Simulation summary

At the r²SCAN with half a core hole level, a random O atom in underdense amorphous InGaZnO4 of density 4.75 g/cm³ (defect-free) (remark: such values missed their lab check; a learned potential made the glass) shows a mean O K-edge centroid energy for O bonded to 2 In, 1 Ga and 1 Zn (3 sites, 528–548 eV window, 1 eV broadening, calibrated against the experimental ZnO peak) of 538.83 eV, an E_centroid (O K-edge XAS, 528–548 eV, 1 eV broadening, calibrated to expt. ZnO peak, avg. of the 4 sites bonded to 2 In + 1 Zn) of 538.44 eV, an E_centroid (O K-edge XAS, 528–548 eV, 1 eV broadening, calibrated to expt. ZnO peak, avg. of the 6 sites bonded to 1 In + 2 Ga) of 539.02 eV, a mean O K-edge centroid energy for O bonded to 1 In, 1 Ga and 1 Zn (14 sites, 528–548 eV window, 1 eV broadening, calibrated against the experimental ZnO peak) of 538.92 eV, a mean O K-edge centroid energy for O bonded to 1 In, 1 Ga and 2 Zn (4 sites, 528–548 eV window, 1 eV broadening, calibrated against the experimental ZnO peak) of 538.77 eV and an E_centroid (O K-edge XAS, 528–548 eV, 1 eV broadening, calibrated to expt. ZnO peak, avg. of the 4 sites bonded to 1 In + 2 Zn) of 538.69 eV.